orthorhombic I (space group Cmce) by DFT-LDA => harmonic mean of the directional hole effective masses 0.114 m₀
C6H12Se2 (space group P-1) by TASK (remark: doubtful) => harmonic mean of the directional hole effective masses 5.043 m₀
CsNbO3 (space group P4mm) by SCAN+rVV10 (remark: doubtful) => harmonic mean of the directional hole effective masses 1.573 m₀
Mn2O6TiZn (space group R3), +1.5% (0001) biaxial strain by HSE06 hybrid DFT => harmonic mean of the directional hole effective masses 2.908 m₀, largest atomic spin magnetic moment 4.343 Bohr magnetons, strain energy Es 5.614 meV per atom, average of the two in-plane principal stresses (tension taken as positive) 5.803 GPa
Li5O5Sb (space group C2/m), cell parameters taken from Li5BiO5 by HSE06 hybrid DFT (remark: doubtful) => harmonic mean of the directional hole effective masses 2.155 m₀
K3InF6 (space group I4/m) by DFT (PBEsol) (remark: doubtful) => harmonic mean of the directional hole effective masses 4.550 m₀
C5H9NSe3S (space group P1) by optB86b-vdW (remark: doubtful) => harmonic mean of the directional hole effective masses 6.421 m₀
Be2Mg3Se2Te3 (space group R3m) by DFT (PBEsol) => harmonic mean of the directional hole effective masses 0.441 m₀
silicon carbide (SiC) (space group P3m1), +1% (11-20) biaxial strain by DFT (PBEsol) => harmonic mean of the directional hole effective masses 0.628 m₀, strain energy Es 3.535 meV per atom, average of the two in-plane principal stresses (tension taken as positive) 5.390 GPa; vs lab value: unstrained SiC (α, hexagonal, P63mc): hole mass = 1 m_e
CO6Si2 (space group C222) by SCAN (remark: doubtful) => harmonic mean of the directional hole effective masses 2.463 m₀
C16H6Cl2N4 (space group P21/c), external pressure of 3 GPa by r2SCAN+D4 => harmonic mean of the directional hole effective masses 2.036 m₀
C7H4Br2Se (space group P21/m) by MS-PBEl (remark: doubtful) => harmonic mean of the directional hole effective masses 3.282 m₀
Cd2Mg2S3Te (space group R3m) by DFT (PBEsol) => harmonic mean of the directional hole effective masses 0.398 m₀
Ni2In-type barium fluoride, external pressure of 12 GPa by r2SCAN meta-GGA => harmonic mean of the directional hole effective masses 2.029 m₀, median photon energy hν for optical transitions 14.13 eV
Zn2HgSe3 (space group P1) by DFT (PBEsol) => harmonic mean of the directional hole effective masses 0.471 m₀
CAuClSe (space group Cmcm), -1.5% biaxial strain in the (010) plane, other dimensions held by r2SCAN+rVV10 => harmonic mean of the directional hole effective masses 1.173 m₀
O11Sc2Si4 (space group P-1), -1.6% [100] uniaxial strain by r2SCAN+rVV10 (remark: doubtful) => harmonic mean of the directional hole effective masses 5.474 m₀
C12H10Cl2ZnN2O4 (space group P-1), cell parameters taken from C12H10Cl2HgN2O4 by DFT-LDA => harmonic mean of the directional hole effective masses 4.118 m₀
MgAg2SiTeSe3 (space group Cm) by OFR2 (remark: doubtful) => harmonic mean of the directional hole effective masses 0.348 m₀
AlCu2GaS4 (space group I-4), -1.5% [110] uniaxial strain by r2SCAN meta-GGA => harmonic mean of the directional hole effective masses 0.665 m₀, strain energy Es 1.449 meV per atom, stress along the uniaxial loading direction (positive for tension) -1.581 GPa
Br2HK (space group I4/mcm) by BEEF-vdW => harmonic mean of the directional hole effective masses 1.270 m₀, arithmetic mean of the Voigt and Reuss shear moduli 6.36 GPa, Hill-averaged Young's modulus 16.17 GPa, second-order elastic constant C11 22.24 GPa, second-order elastic constant C12 12.47 GPa
GeHfIrLi (space group F-43m) by r2SCAN meta-GGA => harmonic mean of the directional hole effective masses 0.620 m₀, arithmetic mean of the Voigt and Reuss shear moduli 76.04 GPa, Hill-averaged Young's modulus 198.0 GPa, second-order elastic constant C11 225.9 GPa, second-order elastic constant C12 137.0 GPa
Ba2GeSe4 (space group P21/m), +2% biaxial strain in the (100) plane by DFT (PBEsol) => harmonic mean of the directional hole effective masses 0.390 m₀, strain energy Es 3.132 meV per atom, average of the two in-plane principal stresses (tension taken as positive) 0.850 GPa
BeSe5Zn4 (space group I-4), cell parameters taken from BeCd4Se5 by DFT (PBEsol) => harmonic mean of the directional hole effective masses 0.220 m₀